Calculated properties

rhombohedral Na3Ag3Sb2 in R-3m, -1% [0001] uniaxial strain by DFT (PBEsol) (remark: doubtful: the gap is so narrow that the bands may be crossed or inverted) -> calculated band gap 0.13 eV
L10 PdCu by AM05 -> density of states within about 0.2 eV of the Fermi level 0.999 states/eV per atom, mean Fermi velocity 2.995 10⁵ m/s
Ga2AlBP4 in P-42m by GW (G₀W₀@r2SCAN) -> calculated smallest direct gap 1.994 eV
L21 FeCo2Ga, +2.4% equibiaxial strain in (001), other strain components zero by DFT (PBEsol) -> density of states within about 0.2 eV of the Fermi level 0.307 states/eV per atom, mean Fermi velocity 5.654 10⁵ m/s, spin polarisation near the Fermi level 47.08 %, largest spin moment on one atom 2.805 μB, energy relative to the unstrained cell 17.68 meV/atom, mean in-plane stress, positive in tension 9.927 GPa
tetragonal Zr8Co2NiPd in P422 by DFT (LDA) -> energy of formation -0.38 eV per atom
Cu7Sn in Fm-3m by hybrid DFT (HSE06) -> lowest optical phonon at the zone centre (negative if imaginary) 78.20 cm⁻¹
tetragonal BeCd4S5 in I-4m2 by r2SCAN+rVV10 -> energy of formation -0.87 eV per atom
tetragonal Sr4Bi2O in I4/mmm by hybrid DFT (HSE06) -> energy of formation -1.60 eV per atom
Ba2TeCl2 in P-3m1 by WC -> mean electron mass 0.57 electron masses
D03 Mg3Nd by HSE12 (remark: doubtful: the run may have ended in a false, metastable or unconverged electronic or spin state) -> net moment 1.03 μB per atom
CaC2-type strontium carbide, +2.4% equibiaxial strain in (110), other strain components zero by hybrid DFT (HSE06) -> mean distance to the nearest neighbour 1.787 Å, shortest distance from C to its first shell of neighbours 1.255 Å, longest distance from C to its first shell of neighbours 1.255 Å
orthorhombic Rb2Li2TeSe in Imma by DFT (PBEsol) -> calculated band gap 2.24 eV
tetragonal FeCuAl in P4/nmm by DFT (PBEsol) -> lowest optical phonon at the zone centre (negative if imaginary) 134.6 cm⁻¹
monoclinic Ca3FeCu2O6 in C2/m by DFT (r2SCAN) -> density of states within about 0.4 eV of the Fermi level 0.138 states/eV per atom, spin polarisation near the Fermi level -13.78 %, highest zone-centre vibration of the computed cell 606.3 cm⁻¹, largest spin moment on one atom 2.797 μB, energy of mixing from CaCuO2 and CaFeO2 in the P4/mmm structure -35.51 meV/atom
Tl2MnSnS4 in I-42m by r2SCAN+rVV10 -> volume 24.7 Å³ per atom
orthorhombic In2B2N3As in Pmm2 by hybrid DFT (HSE06) -> volume 13.8 Å³ per atom
tetragonal Mg2Pd in I4/mcm by SevenNet-l3i5 (machine-learned potential) -> energy of formation -0.52 eV per atom
YRhC2 in Amm2 by hybrid DFT (HSE06) -> density of states within about 0.2 eV of the Fermi level 0.120 states/eV per atom, shear modulus (Hill average) 78.81 GPa, Young's modulus (Hill average) 203.6 GPa, Poisson's ratio (Hill average) 0.292, longitudinal speed of sound in a polycrystal 6.282 km/s, transverse speed of sound in a polycrystal 3.407 km/s
tetragonal PdPtGe in P4/nmm by SevenNet-0 (machine-learned potential) -> energy of formation -0.46 eV per atom
Na2SrGeCl6 in R3 by DFT (r2SCAN) (remark: without LO-TO splitting) -> top optical phonon 233 cm⁻¹
monoclinic Pb4Cd2S3Se3 in C2/m, +2.25% [010] uniaxial strain by GW (G₀W₀@r2SCAN) -> calculated smallest direct gap 1.073 eV
orthorhombic Ti3VC2N2 in Cmmm by MACE-MPA-0 (machine-learned potential) -> bulk modulus 294 GPa
trigonal HfNbMoN3 in P312 by optB86b-vdW -> density of states within about 0.4 eV of the Fermi level 0.243 states/eV per atom
monoclinic LaThN2I in P21/m by HISS+SOC -> calculated smallest direct gap 3.697 eV, hole mass (harmonic mean over directions) 1.462 m_e, shear modulus (Hill average) 20.42 GPa, Young's modulus (Hill average) 53.89 GPa, Poisson's ratio (Hill average) 0.320, longitudinal speed of sound in a polycrystal 3.380 km/s